Within DFT-r2SCAN, HfGe2Si3N8 [Pm] (+1.6% biaxial strain in the (100) plane, other dimensions held) (remark: doubtful) is found to have a m$_h$* (harmonic average over directions) of 1.560 m₀.

Within DFT-PBEsol, Lu1 Nb1 O4 [Cmmm] (at 1.5 GPa) is found to have a m$_h$* (harmonic average over directions) of 2.097 m₀.

cubic perovskite SrSnO$_3$ was studied in GLLB-SC (remark: doubtful), where its m$_h$* (harmonic average over directions) equals 1.293 m₀.

Sc3InAlN5 [R3m] was studied in DFT-PBEsol, where its m$_h$* (harmonic average over directions) equals 0.592 m₀.

Al2 B3 Ga1 N6 [Amm2] was studied in PBE+D3(BJ) (remark: doubtful), where its m$_h$* (harmonic average over directions) equals 0.862 m₀.

8H-SiC [P63mc] (+1.5% biaxial strain in the (10-10) plane) was studied in DFT-PBEsol, where its m$_h$* (harmonic average over directions) equals 0.625 m₀, its energy difference ΔE with respect to the unstrained lattice equals 7.680 meV per atom and its average in-plane stress (σ$_{xx}$ + σ$_{yy}$)/2 (tensile > 0) equals 7.806 GPa. As measured, unstrained SiC (alpha, wurtzite, P63mc) has a hole mass of 1 m_e (300 K).

Al2 As1 B2 N3 [Pmm2] (at 6 GPa) was studied in rVV10, where its m$_h$* (harmonic average over directions) equals 0.343 m₀.

ordered Ge$_{0.5}$Si$_{0.5}$O$_2$ [F$\bar{4}$3m] was studied in DFT (LDA) (remark: doubtful), where its m$_h$* (harmonic average over directions) equals 1.905 m₀.

Within DFT-PBEsol, Al1 As1 Ga3 P3 [R3m] (-4.5% biaxial strain in the (11-20) plane) is found to have a m$_h$* (harmonic average over directions) of 0.260 m₀, an energy difference ΔE with respect to the unstrained lattice of 47.97 meV per atom and an average in-plane stress (σ$_{xx}$ + σ$_{yy}$)/2 (tensile > 0) of -8.293 GPa.

Within DFT-PBE, Ca1 Lu2 S4 [Fd$\bar{3}$m] (remark: doubtful) is found to have a m$_h$* (harmonic average over directions) of 0.830 m₀.

Within WC, an isolated sheet of ordered W$_{0.5}$Mo$_{0.5}$Se$_2$ (+1% biaxial strain in its plane) is found to have a m$_h$* (harmonic average over directions) of 0.519 m₀, an energy difference ΔE with respect to the unstrained lattice of 2.455 meV per atom and an average in-plane stress (tensile positive) of 1.407 N/m.

In2 N4 Sc1 Y1 [Pmm2] (+1.6% uniaxial strain along [100]) was studied in optB88-vdW, where its m$_h$* (harmonic average over directions) equals 0.731 m₀, its energy difference ΔE with respect to the unstrained lattice equals 2.938 meV per atom and its σ (uniaxial, tension positive) equals 4.390 GPa.

beta-Zr$_2$N$_2$S was studied in DFT-PBE, where its m$_h$* (harmonic average over directions) equals 0.461 m₀.

K2 Te3 [Pnma] (+1.2% shear strain between [010] and [001]) was studied in PBE+D3(BJ), where its m$_h$* (harmonic average over directions) equals 1.446 m₀, its energy difference ΔE with respect to the unstrained lattice equals 0.124 meV per atom and its σ$_{shear}$ equals 0.091 GPa.

ordered Ge$_{0.125}$Si$_{0.875}$C [R3m] (+1.6% biaxial strain in the (0001) plane) was studied in r2SCAN+rVV10, where its m$_h$* (harmonic average over directions) equals 0.628 m₀, its energy difference ΔE with respect to the unstrained lattice equals 9.875 meV per atom and its average in-plane stress (σ$_{xx}$ + σ$_{yy}$)/2 (tensile > 0) equals 9.126 GPa.

Be1 Hg3 S7 Zn3 [R3m] was studied in DFT (LDA), where its m$_h$* (harmonic average over directions) equals 0.207 m₀.